First-principles data

## BaIrRh (No. 74)
HSE06 hybrid DFT results
ΔHf: -0.15 eV per atom

## Ruddlesden-Popper Ba2SnO4
evGW@r2SCAN results
computed electronic band gap: 5.14 eV